tetragonal Y8ZrN11 (space group No. 99); DFT (r2SCAN); net moment: 0.00 μB/atom
orthorhombic Ca3SbN (space group No. 63); DFT (r2SCAN) (remark: the magnetic order is undecided); net moment: 0.10 μB/atom